First-principles data

1. gallium(III) nitride (GaN), lithium–vacancy defect pair (Li_Ga–Va_N), charge 0, spin 1/2, about Cs symmetry, nucleus: Ga with 4 N at 1.94 to 1.97 Å, 3.08 Å from the atom with the most spin, mean of 2 alike: HSE (remark: this charge is never the stable one; rough, as it's sensitive to the k-mesh; the isotropic part lacks core polarization) isotropic hyperfine parameter a(⁶⁹Ga) 27.2 MHz, dipolar hyperfine coupling T(⁶⁹Ga) (A∥ = A_iso + 2T) 1.52 MHz
2. β-Ga2O3 (C2/m), N on O's site next to interstitial Li, charge +1, spin 1/2, on the O site with 3 Ga at a mean 1.87 Å, about C1 symmetry, nucleus: Ga with 3 O at 1.83 to 1.86 Å and 1 N at 1.89 Å, 1.89 Å from the atom with the most spin: HSE (remark: the isotropic part lacks core polarization) isotropic hyperfine parameter a(⁶⁹Ga) -124 MHz, dipolar hyperfine coupling T(⁶⁹Ga) (A∥ = A_iso + 2T) 2.91 MHz